Simulation summary

Formula, Symmetry, Method, Remark, ω_max(Γ) [cm⁻¹]
NiCo₃GeSi₃, "R3, No. 146", DFT (PBEsol), without LO-TO splitting, 421